{"formula": "substitutional Al on the Ru site at the Σ3 (112)[1-10] symmetric tilt grain boundary of CsCl-type RuAl", "case": "one antisite atom per 0.87 nm²", "xc": "DFT (PBEsol)", "remark": "not checked against measurements", "solute segregation energy to the energetically preferred site from a substitutional site in bulk RuAl (negative if bound) [eV]": -0.69}